## STeW, nanosheet, bilayer, one layer rotated by 180°, S directly above W
HSE06@PBE results
remark: doubtful
electron affinity: 2.7 eV

## Sc2Se3, nanosheet, 2L, θ = 180°, Se aligned over a deeper Se atom
DFT-r2SCAN results
electron affinity: 4.8 eV

## SSb2Se2, nanosheet, bilayer, one layer rotated by 180°, Se directly above S
HSE03 results
electron affinity: 4.8 eV

## At2Sn, nanosheet, bilayer, one layer rotated by 180°, At directly above Sn
DFT-r2SCAN results
electron affinity: 3.8 eV

## BSe, nanosheet, bilayer, parallel stacking, Se over B
r2SCAN+rVV10 results
electron affinity: 3.0 eV

## Bi2Po2S, nanosheet
r2SCAN+D3(BJ) results
electron affinity: 4.2 eV

## ZnSnO3, sheet, two layers, parallel, O over O
HSE12s results
remark: doubtful
electron affinity: 6.3 eV

## PSi, nanosheet
DFT-r2SCAN results
electron affinity: 4.5 eV

## LaFI2, sheet, two layers, turned 180°, I over F
DFT (LDA) results
electron affinity: 3.9 eV

## BrLuO, nanosheet, bilayer, parallel stacking, Br over Lu
HSE06+D3 results
electron affinity: 2.8 eV

## ZrSeHI, sheet, two layers, turned 180°, Se over I
r2SCAN+D3(BJ) results
remark: doubtful
electron affinity: 2.6 eV

## MgO6Si2Sn, nanosheet, bilayer, parallel stacking, Sn over Mg
HSE06+D3 results
remark: doubtful
electron affinity: 0.7 eV